revPBE predicts that a neutral Ge vacancy in α-quartz GeO2 (P3121) (27-atom cell, Ge-rich) (remark: doubtful: it includes the strain energy of another functional's geometry) has a defect formation energy of 10.02 eV.